Calculated properties

Gd2CuO4 [I4/mmm], at 8 GPa
functional: PBEsol+DMFT
largest persistent d-electron local moment in the paramagnet: 0.197 Bohr magnetons
maximum short-time (τ = 0) d-shell moment: 0.785 Bohr magnetons
ratio of the quasiparticle effective mass to the band mass: 1.862

Ag2ZnSiS4 [Pc], +1.5% uniaxial strain along [001], other dimensions held
functional: HSE06
⟨d_NN⟩: 2.269 Å
d_min(Si–first shell): 2.134 Å
distance from Si to its farthest first-shell neighbor: 2.139 Å

PtLi [Pmmn], on the lattice of PtPd
functional: LDA
near-Fermi-level density of states (DOS, window half-width ≈ 0.2 eV): 0.614 states/eV per atom
avg. Fermi velocity v_F: 4.031 10⁵ m/s

TiPt3S8 [P-3m1]
functional: rev-vdW-DF2
near-Fermi-level density of states (DOS, window half-width ≈ 0.4 eV): 0.207 states/eV per atom

Rb2SrF2I2 [I4/mmm]
functional: HSE06
computed bandgap energy: 5.13 eV

CV2 [P-3m1], +2% biaxial strain in the (11-20) plane
functional: HSE06
remark: doubtful: the average over energy may be far from the value at the Fermi level itself, and can even change the other way
near-Fermi-level density of states (DOS, window half-width ≈ 0.2 eV): 0.275 states/eV per atom

ordered In0.5Al0.25Ga0.25Se [P1], -1.6% biaxial strain in the (010) plane
functional: r2SCAN
m_e*: 0.19 m_0

CsSrSb [P63/mmc]
functional: r2SCAN
remark: without LO-TO splitting
ω_max(Γ): 106 1/cm

YAgSe2 [C2/m]
functional: r2SCAN
lattice parameter along the a axis: 15.57 Å
unit-cell edge length b: 4.189 Å
lattice parameter c: 7.216 Å
ρ: 5.617 g/cm³
⟨d_NN⟩: 2.699 Å
cell angle beta (conventional cell): 117.0 °
measured: YAgSe2 (orthorhombic, AgErSe2 type, P212121): density 5.79 g/cm³ (X-ray density)

PbCd2ZnSe4 [Cm]
functional: LDA
remark: doubtful: it includes the strain energy of another functional's geometry
energy relative to the Pm ordering with 62% unlike pairs: -4.052 meV per atom

ordered Cd0.5Zn0.5Te [R3m], -1% biaxial strain in the (0001) plane
functional: PBEsol
(0001) out-of-plane strain: 0.724 %

Hf2MoSiC4 [P3m1]
functional: vdW-DF3-opt2
cell volume per atom: 13.7 Å³ per atom